Q: What does DD-PBE0 give for monoclinic Zn6S3Se2Te (space group Cm, No. 8)?
A: The calculated largest gap near EF is 2.042 eV and the calculated E_LUMO − E_HOMO is 2.042 eV.